First-principles data

Compound  Symmetry  measured  Functional  Result
Au1 Cs2 I6 Li1  I4/mmm  -  r²SCAN+rVV10  density 5.04 g/cm³; energy above competing phases 52 meV/atom; cohesive energy 2.57 eV/atom
Ag3 O1  P-31m  -  DFT-PBE  density 8.94 g/cm³; energy above competing phases 23 meV/atom; cohesive energy 2.72 eV/atom; states at Fermi level 0.18 per eV per atom
K6 La1 Sb3  C2/m  -  r²SCAN+rVV10  density 3.01 g/cm³; energy above competing phases 22 meV/atom; cohesive energy 2.54 eV/atom
AuTe2I  Pmma  -  r²SCAN+rVV10  density 7.76 g/cm³; energy above competing phases -23 meV/atom; cohesive energy 2.69 eV/atom; states at Fermi level 0.08 per eV per atom
Li4 Sr1 Te3  R-3m  -  DFT-PBE  density 3.86 g/cm³; energy above competing phases 1 meV/atom; cohesive energy 3.13 eV/atom
WCl3  R-3c  -  r²SCAN+U  density 5.27 g/cm³; energy above competing phases 82 meV/atom
Y4Cu7Be2Si7  P1  -  DFT-PBE  density 5.46 g/cm³; energy above competing phases 24 meV/atom; cohesive energy 4.58 eV/atom; states at Fermi level 0.28 per eV per atom
TlAgHgTeSe  Pnma  -  r²SCAN+rVV10  density 8.46 g/cm³; energy above competing phases 38 meV/atom; cohesive energy 2.51 eV/atom
Na2 O3 Si1  Cmc21  density 2.614 g/cm³  DFT-PBE  density 2.54 g/cm³; cohesive energy 5.02 eV/atom
Ge1 Li2 O6 Te1  C2  -  DFT-r2SCAN  density 4.81 g/cm³; cohesive energy 4.38 eV/atom
Cr1 F6 Na1 V1  Pc  -  DFT-r2SCAN  density 3.56 g/cm³; energy above competing phases 15 meV/atom; cohesive energy 4.69 eV/atom
alpha-MoCl3  C2/m  density 3.74 g/cm³ (α)  r²SCAN+D4  density 3.63 g/cm³; energy above competing phases -84 meV/atom
Te1 Zn1  F-43m  density 5.72 g/cm³ (cubic, 298 K), cohesive energy 109 kcal/mol  DFT-PBE  density 5.43 g/cm³; energy above competing phases -430 meV/atom; cohesive energy 2.23 eV/atom
Sr2MgPoO6  R3  -  DFT-r2SCAN  density 5.68 g/cm³; energy above competing phases 87 meV/atom; cohesive energy 4.66 eV/atom
As1 Fe1 Ti1  P-62m  -  r²SCAN+rVV10  density 7.18 g/cm³; energy above competing phases 17 meV/atom; cohesive energy 5.00 eV/atom; states at Fermi level 0.47 per eV per atom
Na1 O2 Ru1  C2/m  -  DFT-r2SCAN  density 6.04 g/cm³; cohesive energy 4.57 eV/atom; states at Fermi level 0.11 per eV per atom
Be1 F3 Na1  P212121  -  r²SCAN+rVV10  density 2.61 g/cm³; energy above competing phases 24 meV/atom; cohesive energy 4.87 eV/atom
Mn2 O6 Sb1  P42/mnm  -  r²SCAN+rVV10  density 5.86 g/cm³; energy above competing phases 0 meV/atom; cohesive energy 4.91 eV/atom; states at Fermi level 0.12 per eV per atom
Hf1 Li1 Se3 Tl1  Cmcm  -  DFT-r2SCAN  density 7.09 g/cm³; energy above competing phases 29 meV/atom; cohesive energy 4.19 eV/atom
Pt3 Sb1 Tl2  P-6m2  -  r²SCAN+rVV10  density 14.44 g/cm³; cohesive energy 4.43 eV/atom; states at Fermi level 0.51 per eV per atom
F6 Li1 Mn1 Tl1  P312  -  r²SCAN+U  density 5.54 g/cm³; energy above competing phases 57 meV/atom
Mg3 Ni1 O4  I4/mmm  -  r²SCAN+U+rVV10  density 4.42 g/cm³; energy above competing phases -2 meV/atom
Cs4LiNi3O8  Amm2  -  DFT-r2SCAN  density 3.98 g/cm³; energy above competing phases 109 meV/atom; cohesive energy 3.82 eV/atom
Cr1 O12 Ru1 Sr4 Tc2  P4/m  -  r²SCAN+U  density 6.14 g/cm³; energy above competing phases 5 meV/atom